Crystal, Space group, System, Method, Remark, Result, measured
Nb5C2, C2/c, -, r2SCAN meta-GGA, -, energy of formation -0.42 eV per atom, -
Ni2O5P, I41/amd, (001) surface, r2SCAN meta-GGA, -, adsorption energy of H2O by r2SCAN -1.11 eV; adsorption energy of NH3 by r2SCAN -1.36 eV; adsorption energy of H2O less that of NH3 by r2SCAN 0.259 eV, -
chalcopyrite copper aluminum ditelluride, -, (110) surface, "HSE06, as a correction to r2SCAN+rVV10", -, ionisation energy by HSE06 5.42 eV; electron affinity by HSE06 at the most stable face 3.16 eV, -
Al2Zr2Hf3Si2, P21/c, (100) surface, r2SCAN meta-GGA, -, surface energy 1.75 J/m², -
Cu2HgIn2S5, C2221, -, HSE06+D3, -, calculated band gap 1.13 eV, -
CdGe2O5, P-1, -, r2SCAN meta-GGA, -, electronic permittivity by r2SCAN 3.88, -
FeHf3Si3, C2/m, -, r2SCAN meta-GGA, -, bulk modulus 154 GPa, -
Ir2La3B2N3, I4/mmm, "neutral V_N, N-rich", r2SCAN meta-GGA, -, defect formation energy 2.87 eV, -
Al2Mg3Si3O12 garnet, -, -, r2SCAN meta-GGA, -, energy of formation -3.11 eV per atom, "formation enthalpy = -6286.5 kJ/mol (pyrope, 298 K, assessed for consistency with phase equilibria)"
YPtGa, Pnma, (210) surface, r2SCAN meta-GGA, -, work function 3.58 eV, -
Ti4Tl2O9, C2/m, (100) surface, r2SCAN+rVV10, -, ionization potential 5.76 eV, -
BiSr4O6, R-3c, -, HSE06 hybrid DFT, -, calculated band gap 0.23 eV, -
Mg4Bi2O9, P-3c1, Li_i, "the study of a defect (r2SCAN, against HSE06's band edges)", -, "defect's formation energy in mid-gap, under the growth that favours it -0.20 eV; interstitial's formation energy in mid-gap, from its element -3.50 eV", -
AgCuBa3, C2/m, -, r2SCAN+rVV10, -, calculated band gap 0.00 eV, -
Sc3SbS, Pnma, -, r2SCAN+rVV10, -, energy of formation -1.39 eV per atom, -
Rb2Ti6O13 (rubidium hexatitanate), C2/m, -, r2SCAN meta-GGA, -, bulk modulus 130 GPa, -
La2FeGaO6, P21/c, -, r2SCAN+U, -, calculated least direct gap 2.73 eV, -
FeScGe, P-62m, (10-10) surface, r2SCAN meta-GGA, "on (10−10), C next to Sc, H to Fe and Sc", barrier to splitting gaseous CH4 in r2SCAN 0.635 eV; barrier to splitting adsorbed CH4 in r2SCAN 0.95 eV; transition-state energy for splitting CH4 in r2SCAN 0.63 eV; energy of CH4's fragments side by side in r2SCAN -0.25 eV, -
L12 GaFe3, Pm-3m, -, r2SCAN meta-GGA, -, shear modulus 60 GPa; Young's modulus 161 GPa, -
Li24CoNb7O28, P1, -, HSE06 hybrid DFT, -, calculated band gap 1.47 eV, -
Sn3NiZr5, P63/mcm, "(10-12) surface, no spin", r2SCAN meta-GGA, -, surface energy 1.56 J/m², -
NbTa4Ge3, I4/mcm, -, r2SCAN meta-GGA, -, energy of formation -0.44 eV per atom, -
NbTi5C4, C2/m, (100) surface, r2SCAN meta-GGA, -, surface energy 1.83 J/m², -
GaNb36Si23, Pmm2, (101) surface, r2SCAN meta-GGA, -, surface energy 2.40 J/m², -